| Formula | Symmetry | Theory | Remark | Formation energy referenced to the Pmmm phases of PtPdZn2 and PtPdAl2 [meV/atom] |
|---|---|---|---|---|
| ZnAl3Pd2Pt2 | #42 | GGA-PBE | doubtful: it includes the strain energy of another functional's geometry | -6.280 |